Calculated properties

BaPd2Sb2 (I4/mmm, #139), cell and coordinates from the r²SCAN meta-GGA / r2SCAN + Boltzmann transport with a constant mean free path (remark: this method missed its lab check; without dispersion, so weakly bound layers or chains may lie too far apart; the bands' parts of the mean Hall coefficient nearly cancel, so unequal scattering could change even its sign) / low-field Hall coefficient R_0 for H ∥ a at T = 295 K 1.01 ×10⁻¹⁰ m³/C / low-field ordinary Hall coefficient R_H at 295 K for B ∥ c -0.877 ×10⁻¹⁰ m³/C / ordinary ⟨R_H⟩ (295 K, B → 0, orientation average) 0.381 ×10⁻¹⁰ m³/C
γ''-NbNi3 (I4/mmm), r2SCAN structure / LAK + Boltzmann transport with a constant mean free path (remark: the same calculation in r2SCAN missed its lab check) / low-field Hall coefficient R_0 for H ∥ a at T = 295 K 1.15 ×10⁻¹⁰ m³/C / low-field ordinary Hall coefficient R_H at 295 K for B ∥ c 0.610 ×10⁻¹⁰ m³/C / ordinary ⟨R_H⟩ (295 K, B → 0, orientation average) 0.968 ×10⁻¹⁰ m³/C